Task: estimate the r²SCAN+rVV10 result for Fm-3m VN(100) on P63/mmc Hf(10-11).
Answer: work of separation 3.67 J m⁻², closest atomic contact across the interface 2.09 angstrom and contact potential -0.27 eV

Q: What does r²SCAN+rVV10 give for cubic bismuth germanate (100) deposited on trigonal lithium hexafluorozirconate (10-10)?
A: The work of separation is 0.43 J m⁻², the closest atomic contact across the interface is 1.85 angstrom and the dipole-induced potential shift at the interface is 0.00 eV.